Computed values

1. C7H14MnO12 in P-1: r²SCAN+U+rVV10 shortest H–O distance 0.97 Å, shortest H–C distance 1.08 Å, shortest C–O distance 1.25 Å, shortest Mn–O distance 2.11 Å
2. CrRh<sub>5</sub>Pd<sub>2</sub> in I4/mmm: r2SCAN Cr magnetic moment 2.53 μ_B, Pd magnetic moment -0.21 μ_B
3. Pd7AuSe2 in I4/mmm: r2SCAN formation enthalpy -0.13 eV/atom
4. K<sub>3</sub>GaTe<sub>3</sub> in P2<sub>1</sub>/c: r²SCAN+rVV10 electron effective mass 0.91 m_0
5. Ca<sub>5</sub>In<sub>2</sub>As in I4/mcm: r2SCAN atomic volume 30.3 A^3/atom
6. Ti3TaSn2 in P-3m1: r2SCAN total magnetic moment per atom 0.00 μ_B/atom
7. SrMgIn<sub>2</sub> in P4/mmm: r2SCAN real part of the dielectric function at 633 nm -11, imaginary part of the dielectric function at 633 nm 11
8. BaMg<sub>2</sub>InSn in P4/nmm, 119Sn Mössbauer spectroscopy: r2SCAN Sn IS vs. CaSnO<sub>3</sub> or SnO<sub>2</sub> 1.81 mm/s, electric quadrupole splitting at the tin nucleus -0.15 mm/s, main component V<sub>zz</sub> of the EFG tensor at Sn 1.80 ×10²¹ V/m², Sn quadrupolar asymmetry parameter η<sub>Q</sub> 0.00
9. CaZrSi2O7 in C2: r2SCAN mean net atomic charge of Ca from Bader analysis 1.64 e, mean net atomic charge of Zr from Bader analysis 2.76 e, mean net atomic charge of Si from Bader analysis 3.33 e, mean net atomic charge of O from Bader analysis -1.58 e
10. Ag<sub>6</sub>InAl<sub>2</sub> in C2/c: r2SCAN unscreened plasma frequency 6.70 eV, root-mean-square Fermi velocity 10.4 ×10⁵ m/s, ρλ 12.3 ×10⁻¹⁶ Ω m², min. plasma freq. 5.98 eV, highest plasma frequency ω<sub>p</sub> in any direction 7.46 eV, ρ<sub>0λ</sub> along the best axis 10.5 ×10⁻¹⁶ Ω m²
11. PbHgMn<sub>2</sub>Cl<sub>8</sub> in P2/m: r²SCAN+U+rVV10 electron DOS mass m<sub>de</sub> 1.1 m_0, CB effective density of states at 300 K 2.8e+19 per cm³, energy offset of the next same-spin conduction band 0.16 eV, valence-band hole effective mass 2.3 m_0, density-of-states mass m<sub>d</sub>* for holes 3.3 m_0, N<sub>v</sub> at 300 K 1.5e+20 per cm³
12. dolomite-type SrMg(CO<sub>3</sub>)<sub>2</sub>: r2SCAN shear modulus μ 38.2 GPa, E-modulus 100 GPa, ν 0.31, ρ 3.36 g/cm³, modulus of hydrostatic compression 83.5 GPa, Ranganathan–Ostoja-Starzewski anisotropy index 2.6